According to r2SCAN's bands with HSE06's correction to the gap (with spin-orbit coupling), SnZnCs2 in Cmcm (temperature: 300, doping: 20) has a computed Eg with SOC (negative values indicate band overlap) of 1.06 eV.